Computed values

We ran DFT-r2SCAN on the polar Pca2₁ phase of ZrO₂ with 6.25 cat.% Y and 3.12 cat.% Mo (all stresses relaxed to zero, one SQS model Zr₂₉Y₂MoO₆₄, homogeneous (not domain-wall) switching with polar and spacer layers swapped) (remark: the same calculation in r2SCAN+rVV10 missed its lab check; real films switch at far lower fields) and found that its intrinsic coercive field from the maximum slope of the switching path, forward is 6.9 MV/cm and its Ec,int from the path's maximum slope, backward direction is 7.1 MV/cm.

We ran DFT (LDA) on cation-deficient wurtzite Zn₀.₆₇Mg₀.₃₃O with 6.25% of cation sites vacant to compensate Al on 12.5% of cation sites (zero external stress, single Zn₂₃Mg₁₆Al₆O₄₈ SQS cell, concerted ferroelectric switching via layered hexagonal geometry) (remark: the same calculation in r2SCAN+rVV10 missed its lab check; real films switch at far lower fields) and found that its intrinsic coercive field from the maximum slope of the switching path, forward is 8.6 MV/cm and its Ec,int from the path's maximum slope, backward direction is 7.9 MV/cm.

We ran r2SCAN+rVV10 on polar orthorhombic (Pca21) ZrO2 with Al on 6.25% of the cation sites and W on 3.12% of the cation sites (stress-free, one quasi-random Zr29Al2WO64 cell, uniform polarization reversal through the tetragonal structure) (remark: this method missed its lab check; the tetragonal structure is distorted; real films switch at far lower fields) and found that its intrinsic coercive field from the maximum slope of the switching path, forward is 9.0 MV/cm and its Ec,int from the path's maximum slope, backward direction is 6.1 MV/cm.

When wz-Al₀.₇₅Sc₀.₂₅N with O impurities on 6.25% of anion lattice sites, compensated by vacancies on 2.08% of cation lattice sites (0% biaxially strained (0001) film, disorder represented by a single Al₃₅Sc₁₂N₄₅O₃ SQS, concerted polarization flip through the flat-layered hexagonal structure) is calculated with DFT-r2SCAN (remark: the same calculation in r2SCAN+rVV10 missed its lab check; real films switch at far lower fields), the intrinsic coercive field from the maximum slope of the switching path, forward is 28.7 MV/cm and the Ec,int from the path's maximum slope, backward direction is 27.2 MV/cm.

We ran DFT-PBEsol on the polar Pca2₁ phase of ZrO₂ with 6.25 cat.% Ca and 12.5 cat.% Nb (all stresses relaxed to zero, one SQS model Zr₂₆Nb₄Ca₂O₆₄, homogeneous (not domain-wall) switching with polar and spacer layers swapped) (remark: the same calculation in r2SCAN+rVV10 missed its lab check; real films switch at far lower fields) and found that its intrinsic coercive field from the maximum slope of the switching path, forward is 8.0 MV/cm and its Ec,int from the path's maximum slope, backward direction is 9.0 MV/cm.

We ran DFT-PBEsol on the polar Pca2₁ phase of HfO₂ with 6.25 cat.% Mg and 6.25 cat.% Mo (zero stress, one Hf₂₈Mg₂Mo₂O₆₄ SQS supercell, coherent switching path through the t-phase) (remark: the same calculation in r2SCAN+rVV10 missed its lab check; the tetragonal structure is distorted; real films switch at far lower fields) and found that its intrinsic coercive field from the maximum slope of the switching path, forward is 12.8 MV/cm and its Ec,int from the path's maximum slope, backward direction is 13.7 MV/cm.

We ran DFT (LDA) on the polar Pca2₁ phase of ZrO₂ with 6.25 cat.% In and compensating vacancies on 1.56% of O sites (film orientation (001), biaxial strain -2%, one Zr₃₀In₂O₆₃ SQS, switching path: uniform, polar ↔ spacer layer swap) (remark: the same calculation in r2SCAN+rVV10 missed its lab check; real films switch at far lower fields) and found that its intrinsic coercive field from the maximum slope of the switching path, forward is 10.4 MV/cm and its Ec,int from the path's maximum slope, backward direction is 8.6 MV/cm.

We ran DFT-PBEsol on La- and Cl-doped o-Hf₀.₅Zr₀.₅O₂ (Pca2₁), La on 6.25% of cation sites and Cl on 3.12% of anion sites (fully relaxed, one Hf₁₅Zr₁₅La₂O₆₂Cl₂ SQS, uniform shift-across (SA) switching path through Pbcm, O passing through the cation planes) (remark: the same calculation in r2SCAN+rVV10 missed its lab check; real films switch at far lower fields) and found that its intrinsic coercive field from the maximum slope of the switching path, forward is 14.0 MV/cm and its Ec,int from the path's maximum slope, backward direction is 12.9 MV/cm.

We ran r2SCAN+rVV10 on wurtzite AlN with Ca on 16.7% of the cation sites and Si on 16.7% of the cation sites ((0001) film at +3% biaxial strain, one quasi-random Al32Ca8Si8N48 cell, uniform polarization reversal through the layered hexagonal structure) (remark: this method missed its lab check; real films switch at far lower fields) and found that its intrinsic coercive field from the maximum slope of the switching path, forward is 31.0 MV/cm and its Ec,int from the path's maximum slope, backward direction is 31.2 MV/cm.

When the polar Pca2₁ phase of HfO₂ doped with N on 3.12% of anion sites and compensated by vacancies on 1.56% of O sites (Hf₃₂O₆₁N₂ supercell of a (111) film at -2% biaxial strain, uniform switching path through Pbcm with oxygen crossing the cation planes) is calculated with r2SCAN+rVV10 (remark: this method missed its lab check; real films switch at far lower fields), the intrinsic coercive field from the maximum slope of the switching path, forward is 19.4 MV/cm and the Ec,int from the path's maximum slope, backward direction is 19.0 MV/cm.

We ran r2SCAN+rVV10 on the polar Pca2₁ phase of HfO₂ with 12.5 cat.% Gd and compensating vacancies on 3.12% of O sites ((111) film, +2% biaxial strain, Hf₂₈Gd₄O₆₂ SQS cell, homogeneous polarization switching via Pbcm with O crossing the cation planes) (remark: this method missed its lab check; real films switch at far lower fields) and found that its intrinsic coercive field from the maximum slope of the switching path, forward is 22.4 MV/cm and its Ec,int from the path's maximum slope, backward direction is 31.4 MV/cm.

We ran DFT (LDA) on Mg-Ti co-doped wurtzite Al₀.₆₇Sc₀.₃₃N with 4.17% Mg and 4.17% Ti on the cation sites (zero external stress, single Al₂₈Sc₁₆Ti₂Mg₂N₄₈ SQS cell, concerted ferroelectric switching via layered hexagonal geometry) (remark: the same calculation in r2SCAN+rVV10 missed its lab check; real films switch at far lower fields) and found that its intrinsic coercive field from the maximum slope of the switching path, forward is 4.9 MV/cm and its Ec,int from the path's maximum slope, backward direction is 4.1 MV/cm.

When polar orthorhombic (Pca21) HfO2 with Ca on 3.12% of the cation sites and W on 3.12% of the cation sites (stress-free, one quasi-random Hf30CaWO64 cell, uniform polarization reversal with the polar and spacer layers swapping roles) is calculated with DFT-r2SCAN (remark: the same calculation in r2SCAN+rVV10 missed its lab check; another path to the same state is lower; real films switch at far lower fields), the intrinsic coercive field from the maximum slope of the switching path, forward is 18.2 MV/cm and the Ec,int from the path's maximum slope, backward direction is 13.3 MV/cm.

We ran r2SCAN+rVV10 on wurtzite GaN with In on 8.33% of the cation sites ((0001) film at 0% biaxial strain, one quasi-random Ga44In4N48 cell, uniform polarization reversal through the layered hexagonal structure) (remark: this method missed its lab check; real films switch at far lower fields) and found that its intrinsic coercive field from the maximum slope of the switching path, forward is 45.6 MV/cm and its Ec,int from the path's maximum slope, backward direction is 45.5 MV/cm.

When cation-deficient wurtzite AlN with 2.08% of cation sites vacant to compensate Zr on 6.25% of cation sites (+2% biaxially strained (0001) film, disorder represented by a single Al₄₄Zr₃N₄₈ SQS, concerted polarization flip through the flat-layered hexagonal structure) is calculated with DFT (LDA) (remark: the same calculation in r2SCAN+rVV10 missed its lab check; real films switch at far lower fields), the intrinsic coercive field from the maximum slope of the switching path, forward is 19.1 MV/cm and the Ec,int from the path's maximum slope, backward direction is 19.1 MV/cm.

We ran DFT-PBEsol on polar orthorhombic (Pca21) HfO2 with Al on 3.12% of the cation sites, Y on 3.12% of the cation sites and compensating vacancies on 1.56% of the O sites (stress-free, one quasi-random Hf30AlYO63 cell, uniform polarization reversal with oxygen crossing the cation planes, through Pbcm) (remark: the same calculation in r2SCAN+rVV10 missed its lab check; real films switch at far lower fields) and found that its intrinsic coercive field from the maximum slope of the switching path, forward is 16.1 MV/cm and its Ec,int from the path's maximum slope, backward direction is 15.8 MV/cm.

We ran DFT-PBEsol on polar orthorhombic (Pca21) Hf0.5Zr0.5O2 with Ba on 3.12% of the cation sites and compensating vacancies on 1.56% of the O sites ((001) film at 0% biaxial strain, one quasi-random Zr16Hf15BaO63 cell, uniform polarization reversal through the tetragonal structure) (remark: the same calculation in r2SCAN+rVV10 missed its lab check; the tetragonal structure is no minimum here, so the path may pass by others; real films switch at far lower fields) and found that its intrinsic coercive field from the maximum slope of the switching path, forward is 12.1 MV/cm and its Ec,int from the path's maximum slope, backward direction is 5.9 MV/cm.

We ran DFT-PBEsol on Y- and F-doped o-Hf₀.₅Zr₀.₅O₂ (Pca2₁), Y on 12.5% of cation sites and F on 6.25% of anion sites (zero stress, one Hf₁₄Zr₁₄Y₄O₆₀F₄ SQS supercell, coherent switching path through the t-phase) (remark: the same calculation in r2SCAN+rVV10 missed its lab check; the tetragonal structure is distorted; real films switch at far lower fields) and found that its intrinsic coercive field from the maximum slope of the switching path, forward is 10.7 MV/cm and its Ec,int from the path's maximum slope, backward direction is 11.3 MV/cm.

We ran r2SCAN+rVV10 on the polar Pca2₁ phase of Hf₀.₅Zr₀.₅O₂ with 12.5 cat.% Gd and compensating vacancies on 3.12% of O sites ((001) film, 0% biaxial strain, Hf₁₄Zr₁₄Gd₄O₆₂ SQS cell, homogeneous polarization switching via Pbcm with O crossing the cation planes) (remark: this method missed its lab check; real films switch at far lower fields) and found that its intrinsic coercive field from the maximum slope of the switching path, forward is 19.4 MV/cm and its Ec,int from the path's maximum slope, backward direction is 29.3 MV/cm.

We ran DFT (LDA) on polar orthorhombic (Pca21) HfO2 with Sc on 3.12% of the cation sites and H on 1.56% of the anion sites (stress-free, one quasi-random Hf31ScO63H cell, uniform polarization reversal with oxygen crossing the cation planes, through Pbcm) (remark: the same calculation in r2SCAN+rVV10 missed its lab check; real films switch at far lower fields) and found that its intrinsic coercive field from the maximum slope of the switching path, forward is 17.9 MV/cm and its Ec,int from the path's maximum slope, backward direction is 17.9 MV/cm.

When the polar Pca2₁ phase of Hf₀.₅Zr₀.₅O₂ with 6.25 cat.% Pr and compensating vacancies on 1.56% of O sites (zero stress, one Hf₁₅Zr₁₅Pr₂O₆₃ SQS supercell, coherent switching path through the t-phase) is calculated with r2SCAN+rVV10 (remark: this method missed its lab check; the tetragonal structure is distorted; real films switch at far lower fields), the intrinsic coercive field from the maximum slope of the switching path, forward is 11.5 MV/cm and the Ec,int from the path's maximum slope, backward direction is 10.6 MV/cm.

When polar orthorhombic (Pca21) Hf0.5Zr0.5O2 with Zn on 3.12% of the cation sites and W on 3.12% of the cation sites (stress-free, one quasi-random Hf15Zr15ZnWO64 cell, uniform polarization reversal with oxygen crossing the cation planes, through Pbcm) is calculated with r2SCAN+rVV10 (remark: this method missed its lab check; real films switch at far lower fields), the intrinsic coercive field from the maximum slope of the switching path, forward is 15.6 MV/cm and the Ec,int from the path's maximum slope, backward direction is 15.4 MV/cm.

When the polar Pca2₁ phase of ZrO₂ with 6.25 cat.% La and 6.25 cat.% Nb ((001) film, +2% biaxial strain, Zr₂₈La₂Nb₂O₆₄ SQS cell, homogeneous polarization switching via Pbcm with O crossing the cation planes) is calculated with DFT (LDA) (remark: the same calculation in r2SCAN+rVV10 missed its lab check; real films switch at far lower fields), the intrinsic coercive field from the maximum slope of the switching path, forward is 13.2 MV/cm and the Ec,int from the path's maximum slope, backward direction is 13.3 MV/cm.

When polar Pca2₁ orthorhombic ZrO₂ (-2% biaxially strained (011) film, homogeneous polarization reversal along the T-phase path) is calculated with DFT-PBEsol (remark: the same calculation in r2SCAN+rVV10 missed its lab check; real films switch at far lower fields), the intrinsic coercive field from the maximum slope of the switching path, forward is 9.9 MV/cm and the Ec,int from the path's maximum slope, backward direction is 9.6 MV/cm.